Computed values

zinc-blende InP in F-43m by TASK => direction-averaged hole mass m_h (harmonic mean) 0.217 m_0 [lab value: hole mass = 0.56 m_e (300 K)]
AuCrO2 in R-3m, #166 by rSCAN (remark: not the ground state) => atomic volume 12.0 A^3/atom
chromium(VI) oxide in Ama2, #40, (001) biaxial strain, ε = -3.6% by PBE+D3(BJ) => computed band gap 1.84 eV [lab value: unstrained CrO3 (Ama2): band gap = 2.0 eV]
Ga3AlN4 in P-43m, +1% uniaxial strain along [111] by DFT-PBE => atomic volume 11.6 A^3/atom
C2N4Nb3W3 in Cm, #8 by r2SCAN+rVV10 => electronic density of states near the Fermi level (within about 0.4 eV) 0.149 states/eV per atom
cubic perovskite LaScO3 in Pm-3m by SevenNet-0 (machine-learned potential) => energy per atom referenced to the I4/mcm structure 142.0 meV per atom
ordered CdSe0.75Te0.25 in P3m1, #156, -3% axial strain in the [0001] direction by DFT-r2SCAN => unit-cell parameter a 4.458 Å, c-axis lattice parameter 13.97 Å, density ρ 5.622 g cm⁻³, mean distance to the closest neighbouring atom 2.664 Å, smallest first-neighbour distance of selenium 2.638 Å, longest Se bond length in the first coordination shell 2.676 Å
ordered Hf0.5Zr0.25Ti0.25O2 in C222, #21, (001) biaxial strain, ε = +3% by DFT-PBEsol => atomic volume 13.6 A^3/atom
Al3C3Sc in P63/mmc, #194, +1% axial strain in the [0001] direction by DFT-r2SCAN => wavenumber of the lowest-lying optical phonon at the Brillouin zone centre (negative if imaginary) 65.37 1/cm
indium(III) nitride in P-6m2, #187 by PET-OMat-S (machine-learned potential) => ΔE relative to the WZ phase 547.7 meV per atom
Cd5HgTe6 in Cm, #8 by PET-MAD-S 1.6 (machine-learned potential) => E_form -0.52 eV/atom
As2Te2Se in R3m by PBE+D3(BJ) => density ρ 6.382 g cm⁻³, mean distance to the closest neighbouring atom 2.782 Å, unit-cell parameter a 3.970 Å, c-axis lattice parameter 27.67 Å, average Se-site bond length (3 nearest neighbors) 2.692 Å